HfSn3O8 (Cmmm), at 1.5 GPa by DFT-PBEsol → average volume per atom 11 A^3/atom